DFT (r2SCAN) predicts that an excess K atom in non-crystalline HfO2 (q = +1, mean over supercells) (remark: a learned potential made the glass) has a K Bader charge, transition-state configuration of migration of 0.76 e, a total magnetization at the diffusion saddle point of 0.0 μ_B, a first-neighbor distance of K at the saddle point for migration of 2.26 Å and an E_strain of the glass (transition state of migration) of 2.62 eV.
DFT (r2SCAN) predicts that K on Ti's site in Ti3SiC2 (space group P63/mmc) (the lowest of the inequivalent sites) has a K Bader charge of 0.63 e, a K magnetic moment of 0 μ_B, a trace of the relaxation volume tensor of 14.9 Å3, a nearest K–C separation of 2.74 Å, a nearest K–Si separation of 2.92 Å and a nearest K–Ti separation of 3.18 Å.